Li$_{3}$Mn$_{3}$GeAs$_{2}$ (space group P$\bar{6}$2m, No. 189) by r2SCAN meta-GGA → D$_{calc}$ 4.74 g cm⁻³, cohesive energy 3.07 eV atom⁻¹, D(E$_{F}$) 0.19 per eV per atom
Na$_{5}$Rh$_{2}$RuO$_{8}$ (space group C2/m, No. 12) by r2SCAN meta-GGA → D$_{calc}$ 5.24 g cm⁻³, ΔE vs. competing phases 41 meV per atom, cohesive energy 4.26 eV atom⁻¹, D(E$_{F}$) 0.20 per eV per atom
Nd$_{5}$GaSb$_{3}$ (space group P6$_{3}$/mcm, No. 193) by r2SCAN meta-GGA → D$_{calc}$ 7.48 g cm⁻³, ΔE vs. competing phases 42 meV per atom, D(E$_{F}$) 0.72 per eV per atom
BiKP2S6 (space group #4) by r2SCAN meta-GGA → D$_{calc}$ 3.32 g cm⁻³, ΔE vs. competing phases -17 meV per atom, cohesive energy 3.39 eV atom⁻¹
BC$_{8}$N (space group P3m1, No. 156) by r2SCAN+rVV10 → D$_{calc}$ 2.31 g cm⁻³, ΔE vs. competing phases 2 meV per atom, cohesive energy 7.56 eV atom⁻¹, D(E$_{F}$) 0.01 per eV per atom
Ba$_{2}$ZnTeO$_{6}$ (space group Fm$\bar{3}$m, No. 225) by r2SCAN meta-GGA → D$_{calc}$ 6.92 g cm⁻³, ΔE vs. competing phases -42 meV per atom, cohesive energy 4.69 eV atom⁻¹
Cs$_{2}$NaSb (space group F$\bar{4}$3m, No. 216) by r2SCAN+rVV10 → D$_{calc}$ 4.28 g cm⁻³, cohesive energy 1.90 eV atom⁻¹
LaZrGe3 (space group P63/mmc) by r2SCAN meta-GGA → D$_{calc}$ 6.67 g cm⁻³, ΔE vs. competing phases 2 meV per atom, cohesive energy 5.06 eV atom⁻¹, D(E$_{F}$) 0.25 per eV per atom
Rb2ScSbSe4 (space group P2/m) by r2SCAN+rVV10 → D$_{calc}$ 4.71 g cm⁻³, ΔE vs. competing phases 21 meV per atom, cohesive energy 3.76 eV atom⁻¹
PbVOF$_{5}$ (space group Ima2, No. 46) by GGA-PBE → D$_{calc}$ 2.82 g cm⁻³, ΔE vs. competing phases 35 meV per atom, cohesive energy 4.72 eV atom⁻¹
TlHgSbTe$_{3}$ (space group Cmc2$_{1}$, No. 36) by r2SCAN+rVV10 → D$_{calc}$ 7.85 g cm⁻³, ΔE vs. competing phases 19 meV per atom, cohesive energy 2.43 eV atom⁻¹
Ca2Bi (space group I4/mmm) by r2SCAN meta-GGA → D$_{calc}$ 4.84 g cm⁻³, ΔE vs. competing phases -6 meV per atom, cohesive energy 3.08 eV atom⁻¹
Li$_{3}$Ca$_{2}$Cu$_{2}$As$_{3}$ (space group P6$_{3}$/mmc, No. 194) by r2SCAN+rVV10 → D$_{calc}$ 4.25 g cm⁻³, ΔE vs. competing phases 23 meV per atom, cohesive energy 3.55 eV atom⁻¹
calcite-type FeBO$_{3}$ (space group R$\bar{3}$c, No. 167) by PBE+U → D$_{calc}$ 4.09 g cm⁻³; vs lab value: density = 4.28 g/cm³ (trigonal, 298 K, X-ray density)
Cs$_{2}$S (space group P4$_{2}$/mnm, No. 136) by GGA-PBE → D$_{calc}$ 2.95 g cm⁻³, cohesive energy 2.44 eV atom⁻¹; vs lab value: Cs2S (Pnma): density = 4.19 g/cm³ (direct density measurement), cohesive energy = 2.74 eV per atom (heats of formation)
LiBaNpN3 (space group Cmcm) by r2SCAN meta-GGA → D$_{calc}$ 7.91 g cm⁻³, cohesive energy 4.91 eV atom⁻¹